Calculations on Ba2ZnBiSb (space group No. 46) with HSE06+D3(BJ) (remark: doubtful: it includes the strain energy of another functional's geometry) yield a mixing energy relative to Ba2ZnBi2 and Ba2ZnSb2 in the Ibam structure of 1.737 meV per atom.